DFT results

| formula | symmetry | system | functional | remark | result | experiment |
|---|---|---|---|---|---|---|
| Pd6CuSn2 | C2/m, No. 12 | - | r2SCAN meta-GGA | - | magnetic moment per atom 0.00 μB/atom | - |
| Hf2CBi (0001) surface | P63/mmc, No. 194 | - | RPBE | - | DFT (RPBE) adsorption energy for N* -2.44 eV | - |
| Ba2MnO4 | Pnma, No. 62 | - | r2SCAN meta-GGA | - | ⟨γ⟩_Wulff 0.65 J m⁻²; area fraction of the dominant facet family in the Wulff shape 22 %; ECS flatness 1.137; Wulff shape elongation 1.09; sphericity of the Wulff shape 0.93; E_f of a 5 nm nanoparticle -2.521 eV per atom | - |
| Sc3HgN | Pm-3m, No. 221 | - | r2SCAN+rVV10 | - | ΔHf -1.28 eV per atom | - |
| Pb27CuSn8Te36 | Pm, No. 6 | - | r2SCAN+rVV10 | - | modulus of rigidity (G) 22 GPa; Young's modulus 55 GPa | - |
| Ag8Cu8Hg8Ge7VS32 | I-4, No. 82 | - | r2SCAN meta-GGA | - | modulus of rigidity (G) 21 GPa; Young's modulus 57 GPa | - |
| Fe2Ni8Ge | C2/m, No. 12 | - | r2SCAN meta-GGA | - | modulus of rigidity (G) 82 GPa; Young's modulus 218 GPa | - |
| CeGa2Al2 | I4/mmm | (112) surface | r2SCAN meta-GGA | - | work function φ 3.96 eV | - |
| Mn2Zn5Ga (201) surface | Pbam, No. 55 | - | r2SCAN meta-GGA | - | r²SCAN adsorption energy E_ads of molecularly adsorbed H2O -0.37 eV | - |
| Nb5Te2 | I4/mmm, No. 139 | - | r2SCAN+rVV10 | - | volume 21.1 Å³ per atom | - |
| HfNiSi | Pnma | (101) surface, no spin | r2SCAN meta-GGA | - | surface energy 2.32 J m⁻² | - |
| RhAsTe (100) surface | P213, No. 198 | - | r2SCAN+rVV10 | - | surface energy 1.17 J m⁻² | - |
| Co7Ga3 | C2/m, No. 12 | interstitial nitrogen | r2SCAN meta-GGA | - | binding energy of a single interstitial N atom -0.90 eV; volume occupied by a single inserted N atom 7.0 Å^3; M_tot(host cell + one N atom) − M_tot(host cell) -1.09 μ_B | - |
| Ag7Al | P4/mmm, No. 123 | - | r2SCAN meta-GGA | - | ΔHf -0.01 eV per atom | - |
| Zn3TeSe2 | Cc, No. 9 | silver substituting for zinc | the study of a defect (r2SCAN+rVV10, along one configuration coordinate) | - | defect emission linewidth (FWHM) at T = 300 K 0.22 eV; defect Huang-Rhys factor S 7.9 | - |
| Li5Fe3Ti2O10 | P-1 | - | r2SCAN+U | - | modulus of rigidity (G) 67 GPa; Young's modulus 168 GPa | - |
| La15Ni20P20O10Cl | I4, No. 79 | treated as non-magnetic | r2SCAN meta-GGA | - | volume 16.5 Å³ per atom | - |
| PbSnS2 | Pmc21 | - | r2SCAN+rVV10 | - | magnetic moment per atom 0.00 μB/atom | - |
| Y4C7 (10-2) surface | P21/c, No. 14 | - | r2SCAN meta-GGA | on (10−2), next to C and Y | activation barrier Ea for H2(ads) dissociation calculated with the r2SCAN functional 0.33 eV; r2SCAN H2(g) dissociative chemisorption barrier 0.18 eV; r2SCAN energy of H2 fragments coadsorbed on neighboring sites -0.72 eV; r2SCAN TS energy for H2 dissociation relative to the gas-phase molecule and clean surface 0.18 eV | - |
| InZr2S4 | Cm, No. 8 | - | r2SCAN+rVV10 | - | volumetric mass density 4.09 g cm⁻³; E_compound − E_competing phases 40 meV/atom; atomization energy per atom 5.36 eV per atom; DOS at EF 0.36 per eV per atom | - |
| icosahedral boron arsenide (B6As) | - | - | G0W0 with spin-orbit coupling | - | calculated E_gap 3.57 eV | band gap 3.47 eV |
| LuMoO4 (11-1) surface | P-1, No. 2 | - | r2SCAN meta-GGA | - | surface energy 0.73 J m⁻² | - |
| TaMn | Pm-3m, No. 221 | - | r2SCAN meta-GGA | - | modulus of rigidity (G) 129 GPa; Young's modulus 332 GPa | - |
| CoNiSi (101) surface | Pnma, No. 62 | - | r2SCAN meta-GGA | - | surface energy 2.10 J m⁻² | - |